According to CCSD(T)//ωB97X-D3(BJ), dissociative electron attachment to gas-phase TeO$_{2}$Cl yielding O⁻ and TeOCl (remark: not checked against measurements) has a thermochemical threshold E$_{th}$(0 K) of 0.96 eV.